Simulation summary

Calculations on HI* dissociation to H* and I* on the Ru(0001) surface with r2SCAN+rVV10//rev-vdW-DF2 (remark: not checked against measurements) yield a ΔE_rxn (species adsorbed separately) of -2.64 eV. With transition-state theory on RPBE//r2SCAN+rVV10, we obtain for the etch step NF3(g) → F (on 2 Hf) + NF2 (on 1 Hf) (NF3 breaking its N-F bond) on bare monoclinic HfO2(001) (1.06 nm² cell) (remark: not checked against measurements; the surface is metastable, as it has a lower form) a lg(r/s⁻¹) per free surface site at 25 °C, starting from the gas at a pressure of 1 Torr of -5.5, a lg(r/s⁻¹) per free surface site at 250 °C, starting from the gas at a pressure of 1 Torr of -2.3 and a lg(r/s⁻¹) per free surface site at 600 °C, starting from the gas at a pressure of 1 Torr of -0.3. Calculations on gaseous MgH2 with PBE0-D3(BJ) yield a dipole moment of 0.00 D, a HOMO eigenvalue of -7.20 eV, a calculated HOMO–LUMO gap of 6.53 eV, a ZPE correction to the electronic energy of 24.7 kJ/mol, a standard molar entropy at 298 K of 195 J/(mol K) and a harmonic wavenumber of the most intense infrared absorption of 448 cm-1. Calculations on an O atom (bonded to 1 In, 1 Ga and 1 Zn; 3.70 Å from the defect) at interstitial H (charge +1; as a hydroxyl; nearest metals Ga at 2.4 Å, Zn at 2.8 Å, In at 2.8 Å, In at 3.4 Å and In at 3.5 Å) in amorphous In-Ga-Zn oxide (In:Ga:Zn = 2:3:1) with HSE06 on r2SCAN geometries (remark: such values missed their lab check; a learned potential made the glass) yield a C_Q(¹⁷O) of 6.91 MHz. With PBE0-D3(BJ), we obtain for gaseous ZnMe(hfac) (hfac: hexafluoroacetylacetonato) a dipole moment of 0.31 D, a HOMO eigenvalue of -8.22 eV, a calculated HOMO–LUMO gap of 5.26 eV, a ZPE correction to the electronic energy of 270.1 kJ/mol, a standard molar entropy at 298 K of 536 J/(mol K) and a harmonic wavenumber of the most intense infrared absorption of 1241 cm-1. Calculations on C on O's site in beta-Ga2O3 [C2/m] (on the O site with 3 Ga neighbours at a mean 1.87 Å, net spin 1 μB at charge +5 and 0 μB at charge +4) with DD-r2SCAN (remark: it has rearranged away from the named sites; the same atoms are lower as another defect; an unsure charge correction; one vibration describes it poorly; such barriers missed their lab check, and real ones can be far lower) yield a ΔEb for electron capture, q = +5 (classical, from potential energy curves along the configuration coordinate) of 2.25 eV and a Marcus barrier for electron capture in charge state +5 of 0.64 eV. Calculations on an isolated Ru adatom at the A-type step (square microfacet) of Cu(111) with transition-state theory on PBEsol with r2SCAN+rVV10's prefactor (remark: the same calculation in r2SCAN+rVV10 missed its lab check on barriers; the adatom is metastable, as it's lower once it enters or rearranges the surface; only a scale, as the barrier is under 3 kT) yield a terrace diffusion hop rate per path at 25 °C of 7.6e+10 s⁻¹, a terrace diffusion hop rate per path at 100 °C of 1.4e+11 s⁻¹, a terrace diffusion hop rate per path at 250 °C of 2.7e+11 s⁻¹ and a terrace diffusion hop rate per path at 400 °C of 3.9e+11 s⁻¹. Calculations on the W monomer on a monolayer of Ag strained pseudomorphically to Pt(111) with RPBE (remark: not checked against measurements; the added element's arrangement is assumed) yield an adatom migration barrier for hopping in the most favorable direction of 0.035 eV. With r2SCAN+rVV10 on rescaled rev-vdW-DF2 geometries, we obtain for Cl in place of one Co atom 3.0 Å below the Co/Si-terminated CoSi(100) surface (Cl relaxes off the site) (remark: the same calculation in rev-vdW-DF2 missed its lab check on pure metals; the slab may have a lower magnetic state; reference state: metastable, as a structure with a displaced host atom lies lower) an energy of segregation from the corresponding site 4.3 Å deep to this site (negative if favorable) of -1.42 eV. Calculations on MoCl5 adsorbed on a full inhibitor layer of 3-hexyne (bound by hexyne + H* → C6H11*; 2.7 per nm²) on a-TiO2 (4.1 OH/nm²) (lateral cell area 1.46 nm², under 10 Pa of gas) with transition-state theory on r2SCAN+rVV10 (remark: not checked against measurements; one patch of a glass that a learned potential made; with estimated vibrations) yield a lg θeq for molecular adsorption at 400 °C, with no reactions considered of -7.7. Calculations on the reaction Ru(EtCp)(NC4H4) → RuC11H13N(H)* (in which the surface's O-H bond parts, with what it took from the surface in brackets; Ru(EtCp)(NC4H4) = (ethylcyclopentadienyl)(pyrrolyl)ruthenium) on amorphous MoO3 with 4.1 OH/nm² (model of the native oxide on Mo) (1.46 nm² of surface per supercell) with r2SCAN+rVV10 (remark: not checked against measurements; one patch of a glass that a learned potential made) yield a reaction energy from the separated reactants to the adsorbed products of -1.80 eV. With scalar-relativistic LDA, we obtain for a pair of neutral Mg and Te atoms in vacuum (lowest electronic state found, head-on collision, vs. center-of-mass energy) (remark: not checked against measurements; the basis may hold a barely bound electron too tightly) a closest-approach distance at 3000 eV of 0.3563 Å. Calculations on the reaction Zr(CH3)2* + F* + Al(CH3)3(g) → Zr(CH3)3* + AlF(CH3)2(g) at a top Zr atom (originally bonded to 6 F) on non-crystalline ZrF4 (periodic surface cell, 1.39 nm² in area) with ωB97M-V//r2SCAN+rVV10 (remark: not checked against measurements; one site of one small amorphous model) yield a ΔE of ligand uptake of 0.87 eV. Calculations on Si-substituted Pca2₁ ZrO2, 6.25% of cation sites ((111) epitaxial film, 0% biaxial strain, alloy modeled by one Zr30Si2O64 SQS) with r2SCAN+rVV10 yield a Born effective charge Z* of Si (average) of 4.16 e, a Born effective charge Z* of Zr (average) of 5.34 e and a Born effective charge Z* of O (average) of -2.63 e. With RPBE, we obtain for Al on Cu's site paired with one Cu vacancy in Cu3Al [Pmmn] (with the a axis shorter than b) (remark: the same calculation in r2SCAN missed its lab check on diffusion in compounds; a lower path may exist) an energy barrier for migration in the a direction, Em of 0.71 eV, an activation energy for diffusion along a (formation + migration), stoichiometric crystal at 300 °C of 1.87 eV, an activation energy for a-axis migration, measured from the lowest-lying metastable configuration on the path of 0.65 eV, an activation energy for migration along [010] of 0.69 eV, a b-axis diffusion activation energy, E_f + Em, stoichiometric crystal at 300 °C of 1.85 eV and an Em (∥ b) from the lowest metastable minimum on the path of 0.62 eV. Calculations on the gas-phase reaction Si(iBu)Cl3 → SiHCl3 + Me2C=CH2 with ωB97M(2)//PBE0-D3(BJ) (remark: not checked against measurements) yield an enthalpy of activation at 298 K (one step) of 293.3 kJ/mol. With ωB97M-V/C-PCM//B3LYP-D4, we obtain for the aqueous cleavage of the In-P bond of In(OH)2(H2O)-PH2 (a cluster model of InP) by water (4 further explicit waters, in pure water, hydrolysis) (remark: this method missed its lab check; the change with temperature is unreliable; rough, as its top isn't a saddle; the metal has fewer neighbors than in many solids, so may react far more easily than its film; the metal may hold too few waters; ωB97M-V's barriers on metals are below measured ones) a log₁₀(k_TST/s⁻¹) per bond (pure H₂O, 80 °C) of -7.6 and a log₁₀(k_TST/s⁻¹) per bond (pure H₂O, 160 °C) of -5.6. Calculations on MoO2Cl2 adsorbed on a full inhibitor layer of 1,3-diisopropylimidazol-2-ylidene (bound by IiPr + H* → C9H17N2*; 0.7 per nm²) on a-SiO2 (4.1 OH/nm²) (1.45 nm² of surface per supercell) with rev-vdW-DF2//r2SCAN+rVV10 (remark: not checked against measurements; one patch of a glass that a learned potential made; the slab has a lower form) yield a ΔE_ads for the molecularly adsorbed state (negative = stable) of -1.30 eV. With r2SCAN on HSE06 geometries, we obtain for a nearest-neighbor Mg_Si–v_C pair in 4H-carborundum (4H polytype, charge -1, spin 1/2, on the hexagonal site of C and the quasi-cubic site of Si, about Cs symmetry, nucleus: Si with 4 C at 1.88 to 1.89 Å, 6.26 Å from the atom with the most spin, mean of 2 alike) (remark: the isotropic part lacks core polarization) an isotropic HFCC of ²⁹Si of -17.1 MHz and a silicon-29 dipolar hyperfine coupling constant (A∥ − A_iso)/2 of -1.28 MHz. With r2SCAN on r2SCAN+rVV10 geometries, we obtain for reacted RuO4 (split into Ru (on W) and 4 × O (on W)) on pristine tungsten (110) substrate (areal coverage of 0.88 per square nanometer) (remark: other products may be lower) a work function (WF) of the surface with the adsorbed species of 4.52 eV. With PBEsol on HSE06 geometries, we obtain for O_i in monoclinic zirconium oxide (charge +1, spin 1/2, about C1 symmetry, nucleus: O with 1 O at 1.36 Å and 3 Zr at 2.19 to 2.79 Å, part of the defect and with the most spin) (remark: this charge is never the stable one) a Fermi contact hyperfine coupling a_iso of ¹⁷O of -20.6 MHz, a uniaxial hyperfine constant b of the oxygen-17 nucleus (A∥ = a + 2b) of -82.8 MHz and a N↑ − N↓ in the atom's Voronoi cell of 0.456 electrons. With HSE06 on r2SCAN+rVV10 geometries, we obtain for tetragonal (P42/nmc) Hf0.5Zr0.5O2 with Gd on 6.25% of the cation sites and Ta on 6.25% of the cation sites (stress-free, one quasi-random Hf14Zr14Gd2Ta2O64 cell) (remark: not checked against measurements; 4f levels left out) a HOMO offset relative to the polar orthorhombic Pca2_1 phase, with levels aligned at the anions of -0.15 eV and a conduction-band offset relative to the polar Pca21 phase (anion-aligned) of 0.02 eV. With optB88-vdW//rev-vdW-DF2, we obtain for cyclo[CH(SiCl2)CHCHCHCH]* → cyclo[CH(SiCl)CHCHCHCH]* + Cl* on Si-terminated IrSi(011) (b < a < c) (remark: the same calculation in rev-vdW-DF2 missed its lab check) an energy barrier for the surface reaction from the adsorbed initial state of 0.46 eV. With LAK on r2SCAN geometries, we obtain for an O atom (bonded to 3 In and 1 Ga; 2.50 Å from the defect) at interstitial H (charge -1; as H on metal; nearest metals In at 1.9 Å, In at 2.1 Å, Ga at 2.2 Å, Zn at 3.0 Å and Zn at 3.1 Å) in amorphous indium gallium zinc oxide with an atomic ratio of In:Ga:Zn = 5:1:3 (remark: such values missed their lab check; a learned potential made the glass; usually not the lowest form at this charge) a C_Q(¹⁷O) of 2.22 MHz.